{"formula": "silanol-bearing (4.9 single SiOH per nm²) α-cristobalite SiO₂(101) given 2.5 HF per nm²", "case": "one impact of a neutral 25 eV Ar atom, polar angle 0°, aim 0.1 Å from highest Si, trajectory clearing F at 0.4 Å above the top by 0.65 Å and Si at 1.1 Å below the top by 0.10 Å, T_slab = 0 K", "xc": "r2SCAN molecular dynamics", "remark": "not checked against measurements; one trajectory, not a mean", "Ar reflection angle (from the surface normal) [degrees]": 46, "Ar scattering angle on reflection (0 = undeflected) [degrees]": 134}